Calculated properties

compound  space group  system  method  remark  result
5-layer stack of InSe in AbbA BccB CaaC BccB CaaC stacking  -  bottom-up stacking notation, uppercase anions  rev-vdW-DF2  not checked against measurements  lattice constant (fixed at the lone layer's) 4.035 Å; electrostatic potential step (vacuum above minus below) -12.8 mV; out-of-plane 2D polarization (positive upward) -0.113 pC/m
gaseous nitrous oxide (N2O)  -  O atom (bonded to N), free molecule  all-electron r2SCAN ΔSCF on r2SCAN+rVV10 geometries  -  core-level O 1s binding-energy shift (relative to O bonded to 2 H in gaseous H2O) 1.85 eV
coherent epitaxial film of Al₀.₂₅Ga₀.₇₅N on the (0001) surface of GaN  -  Ga atom (bonded to 3 N at 1.91 to 1.93 Å and 1 O at 2.03 Å; bonded to the added O; 1.0 Å into the GaN from the interface at the Ga face (0001) of GaN) at an N vacancy with added O (charge +1; 1.6 Å into the GaN from the interface at the Ga face (0001) of GaN) in a stack  HSE06 ΔSCF  atoms' shifts narrowly missed their lab check; one small model of the interface; the alloy is an ordered stand-in  core-level Ga 2p binding-energy shift (relative to the same atom without the defect) 0.93 eV
gas-phase conversion of SnCl₄ to Sn(OOH)Cl₃ via protonolysis by H₂O₂ with release of HCl  -  -  ωB97X-D3(BJ)  -  reaction entropy at 298 K and 1 bar 6.6 J/(mol K); zero-point contribution to the reaction enthalpy -10.6 kJ/mol
Ta₅N₆  P6₃/mcm  rhodium interstitial defect  RPBE on r2SCAN geometries  not checked against measurements  solution energy (against bulk Rh) 4.07 eV
the reaction Al(CH3)2Cl* → Al(CH3)Cl* + CH3* on Al-terminated θ-CuAl2(001) precovered with 2.2 hfac per nm²  -  1.83 nm² cell, hfac: hexafluoroacetylacetonate  RPBE//rev-vdW-DF2  the layer rearranges into a lower form than its reference; the layer has a lower arrangement that the search missed; counts from the reactant's rearranged layer; the top may be too high, as its layer is in a higher form than the reactant's; the search may have missed a lower arrangement of the layer; the reactant is unbound in this method, so this means little  activation barrier from the adsorbed reactant 0.88 eV
CH₃OH adsorbed on the (211) face of rhodium already covered with 1.7 cyclopentadienyl ligands per square nanometer  -  surface cell area 1.78 nm²  rev-vdW-DF2  this method missed its lab check on clean surfaces; the search may have missed a lower arrangement of the layer; the clean surface's cell may differ in width  change in adsorption energy from the clean surface (positive if weaker) 0.11 eV
Ru(acac)2(CO)₂(ads) → Ru(acac)2(CO)(ads) + CO(ads) on B-precovered Ru(0001) (23.9 B/nm²)  -  1.59 nm² cell, acac: acetylacetonate  harmonic transition-state theory on RPBE//rev-vdW-DF2  the surface itself rearranges; the barrier may be too high, as the path starts above the reactants' lowest state; the saddle has no imaginary mode on a rigid slab; the search may have missed a lower arrangement of the layer; may be too fast, as any rise to the separated fragments isn't counted; the reactant is unbound in this method, so this means little  log10 of the forward rate constant in s⁻¹ (200 °C) 1.1; log10 of the forward rate constant in s⁻¹ (300 °C) 3.2; log10 of the forward rate constant in s⁻¹ (400 °C) 4.7
diamond (110) face with all other surface sites capped by H atoms  -  reaction B(CH3)3(g) → B(CH3)2* + CH3* (dissociative adsorption) at two bonded surface atoms (bare C and bare C), 1.07 nm² surface cell  HSE06-D3(BJ)//r2SCAN+rVV10  not checked against measurements  adsorption energy before reaction (negative if bound) -0.43 eV; reaction energy (from the separated reactants to the product) -0.90 eV
pristine Ta(110)  -  ordered monolayer of the alcohol C10H5F17O (R-OH → RO* + ½ H2, R = 1H,1H,2H,2H-perfluorodecyl), grafting density 2.61 molecules/nm², 1 per simulation cell  rev-vdW-DF2  this kind of calculation missed its lab check; such changes were mostly too negative  change in work function on coating -0.82 eV
amorphous Ga-Zn oxide (Ga:Zn = 1:5)  -  O atom (bonded to 4 Zn; 2.41 Å from the defect) at an O vacancy (charge 0; the missing O was bonded to 1 Ga and 3 Zn; nearest metals Ga at 1.5 Å, Zn at 1.6 Å, Zn at 2.7 Å, Zn at 2.8 Å and Zn at 3.1 Å)  DFT-r2SCAN  not checked against measurements; a learned potential made the glass; with the core hole its sign may differ  initial-state O 1s binding-energy shift (relative to its element's mean in the defect-free film) -0.33 eV; initial-state O 1s binding-energy shift (relative to the same atom without the defect) 0.06 eV
La,Ta co-doped antipolar orthorhombic Pbca ZrO₂ with 6.25% La and 6.25% Ta on the cation sites  -  epitaxial constraint: polar phase (001), biaxial strain +2%, orientation of lowest energy for this phase, 1 SQS, Zr₂₈La₂Ta₂O₆₄  DFT-PBEsol  not checked against measurements  energy relative to the polar Pca21 film -12.9 meV per formula unit
germanium (space group Fd-3m) substitutionally doped with magnesium to 3.4×10²⁰ atoms/cm³ (0.781 atomic percent)  -  periodically doped with neutral impurities, r2SCAN cell parameters from before doping, excluding SOC, CB edge read at the L point  LAK on r2SCAN geometries  the same calculation in HSE06 missed its lab check  computed change in the band gap on doping (between the host-like band edges) -0.117 eV
amorphous In-Ga mixed oxide with a molar In-to-Ga ratio of 1:5  -  In atom (neighbours O at 2.10, 2.15, 2.18, 2.18, 2.21 and 2.42 Å; nearest metal Ga at 2.98 Å; 3.75 Å from the defect) at an O vacancy holding one H (charge 0; as H on metal; the missing O was bonded to 3 Ga; nearest metals Ga at 2.1 Å, Ga at 2.3 Å, Ga at 2.5 Å, Ga at 3.2 Å and In at 3.4 Å)  LAK on r2SCAN geometries  a learned potential made the glass; this form is never the stable one in HSE06  net s spin on the atom (in its PAW sphere) 0.002 electrons; net p spin on the atom (in its PAW sphere) 0.000 electrons; net d spin on the atom (in its PAW sphere) 0.000 electrons
the first transition state in the aqueous cleavage of the Si-H bond of Si(OSiH3)(SiH3)2-H (a cluster model of silicon's native oxide) by OH⁻ with N(CH3)4⁺  -  3 further explicit waters, etchant at 1 mol/L, its parts already together, associative path; at this point: Si-O forms and H transfer  B3LYP-D4/C-PCM  -  Si-H distance (bond to the leaving group) 1.477 Å; magnitude of the imaginary frequency 458 cm-1; Si-O distance (forming bond) 2.545 Å; angle between the forming bond and the bond to the leaving group 73 degrees
bare (110) facet of GaP  -  etch step (*Br)(*P)GaBr2 → the surface without it + GaBr3(g) (GaBr3 leaving; once the site has reacted with 3 Br2), 1.25 nm² surface cell  rev-vdW-DF2//r2SCAN+rVV10  not checked against measurements; no saddle was found  activation barrier 0.92 eV; overall barrier (largest rise from any state to a later one, desorption included) 0.92 eV
elementary step *AlF + *H → *Al + *HF on the Al-terminated (10-11) surface of Ni₂Al₃  -  -  RPBE//rev-vdW-DF2  a lower path, on which other bonds change too, may exist  activation barrier from the separately adsorbed reactants 2.79 eV
wurtzite GaN  -  substitutional aluminum on the gallium site next to substitutional cadmium on the gallium site, q = -1  DFT-r2SCAN  such values missed their lab check  initial-state N 1s binding-energy shift from the perfect crystal (one atom 1.2 Å from the defect's centre) -1.23 eV; initial-state N 1s binding-energy shift from the perfect crystal (mean over 2 atoms 2.5 Å from the defect's centre) -0.50 eV; initial-state N 1s binding-energy shift from the perfect crystal (one atom 2.7 Å from the defect's centre, the lower in value of 2 sorts there) -0.99 eV; initial-state N 1s binding-energy shift from the perfect crystal (one atom 2.7 Å from the defect's centre, the higher in value of 2 sorts there) -0.93 eV; initial-state N 1s binding-energy shift from the perfect crystal (one atom 3.3 Å from the defect's centre) -0.57 eV; initial-state N 1s binding-energy shift from the perfect crystal (one atom 3.6 Å from the defect's centre) -0.96 eV
clean C54-TiSi₂(001)  -  C atom (in C3CoO3; bonded to O and Co, and to Si and Ti of the surface) of reacted Co(CO)3(NO) (split into C3CoO3 (on Si and Ti), N (on Si and Ti) and O (on Si and Ti)), areal coverage of 0.64 per square nanometer  PBEsol ΔSCF on r2SCAN+rVV10 geometries  its lab check passed, but had no case like this; the thin slab distorts; the surface is metastable, as it has a lower form; other products may be lower  core-level C 1s binding energy (from the Fermi level, calibrated to one measured line) 285.62 eV
the aqueous cleavage of the Ti-O bond of Ti(OSiH3)2(OH)-OSiH3 (a cluster model of a silicate of Ti) by H2O2 (keeping its O-O bond)  -  3 further explicit waters, etchant at 1 mol/L, a path on which the metal first binds the new group  ωB97M-V/SMD//B3LYP-D4  this method missed its lab check; includes the metal's uptake of water; the metal may hold too few waters; forms with a further bridge, which can be much lower, were left out  electronic energy of the reactant complex relative to the separated reactants -65.9 kJ/mol; electronic energy of the first transition state relative to the separated reactants (Ti-O forms) -50.7 kJ/mol; electronic energy of the first intermediate relative to the separated reactants (with the bond whole and a new group other than water on the metal) -48.1 kJ/mol; electronic energy of the second transition state relative to the separated reactants (3 H transfers) -24.0 kJ/mol; electronic energy of the second intermediate relative to the separated reactants (with the bond whole and a new group other than water on the metal) -76.2 kJ/mol; electronic energy of the third transition state relative to the separated reactants (2 H transfers) -40.9 kJ/mol
cleavage of SiHI₂* into SiHI* and I* on CsCl-structured RuSi(110) with Ru/Si termination and 14.4 preadsorbed Si per nm²  -  surface cell area 0.97 nm²  optB88-vdW//rev-vdW-DF2  the same calculation in rev-vdW-DF2 missed its lab check on clean surfaces' barriers  activation barrier from the adsorbed reactant 0.40 eV; energy of the transition state less that on the clean surface, both relative to the gas 1.04 eV
Si–N bond cleavage by aqueous H₂PO₄⁻ in the silicon nitride cluster model Si(NHSiH₃)(NH₂)₂-NH₂  -  3 additional explicit water molecules, 1 M etchant, associative pathway, not the lowest path found  r2SCAN-D4/SMD//B3LYP-D4  this method missed its lab check; ωB97M-V's Si-N barriers are far below those from measured etch rates  Gibbs energy barrier at 25 °C (largest rise from the reactants or any minimum reached first) 26.2 kJ/mol
P monomer on Au(100)  -  -  RPBE  the same calculation in r2SCAN+rVV10 missed its lab check on barriers  hopping diffusion barrier in the easiest direction 0.877 eV
PtAl₂  Fm-3m  sulfur trapped by the platinum vacancy  r2SCAN+rVV10 on rescaled r2SCAN geometries  not checked against measurements; the lowest interstitial has a host atom off its site, which may take a high barrier to reach; in the undisturbed crystal it would dissolve less, bind to vacancies much more strongly and perhaps move faster  log10 of the vacancies per host atom needed to trap half of the S (100 °C) -32.6; log10 of the vacancies per host atom needed to trap half of the S (400 °C) -18.1; log10 of the vacancies per host atom needed to trap half of the S (800 °C) -11.3